Computed values

| Compound | Space group | System | Functional | Remark | Result |
|---|---|---|---|---|---|
| gamma-CuTi-type TiAg | - | - | r²SCAN | - | C33 156.5 GPa; C44 63.07 GPa; Hill-averaged Poisson ratio 0.321; polycrystalline P-wave velocity 4.842 km s⁻¹; polycrystalline shear wave velocity 2.486 km s⁻¹; Debye temperature from elastic constants 321.4 K |
| Cs2Rb2KCuBi2 | R-3m | - | LDA | doubtful: it includes the strain energy of another functional's geometry | formation energy -0.35 eV per atom |
| tetragonal LaAgGe2Al | I-4m2 | - | PBEsol+D3 | - | density of electronic states g(E) within roughly 0.2 eV on either side of the Fermi level 0.337 states/eV per atom |
| triclinic C6H4ClN3 | P-1 | pressure: 1.5 GPa | optPBE-vdW | doubtful | directionally averaged hole effective mass (harmonic mean) 3.749 m₀ |
| trigonal Ti4SnS7Se3 | P3m1 | cell parameters taken from Hf4SnS7Se3 | vdW-DF-cx | - | calculated band gap 0.21 eV |
| tetragonal LuFeC2 | P4/nmm | - | HSE03 | - | density of electronic states g(E) within roughly 0.2 eV on either side of the Fermi level 0.304 states/eV per atom; spin polarization near the Fermi level 10.03 %; maximum atom-resolved spin moment 2.098 μB |
| tetragonal Pb4HgS3Se2 | I4/mmm | - | PBEsol | - | formation energy -0.42 eV per atom |
| monoclinic La4SbP2Se | P2/m | - | r²SCAN | - | density of electronic states g(E) within roughly 0.2 eV on either side of the Fermi level 0.306 states/eV per atom; shear modulus (VRH average) 41.11 GPa; Young's modulus (Voigt–Reuss–Hill average) 103.0 GPa; Hill-averaged Poisson ratio 0.252; polycrystalline P-wave velocity 4.668 km s⁻¹; polycrystalline shear wave velocity 2.687 km s⁻¹ |